- monoclinic Mg2In2Se5 (space group C2): r²SCAN+rVV10 ΔHf -1.00 eV per atom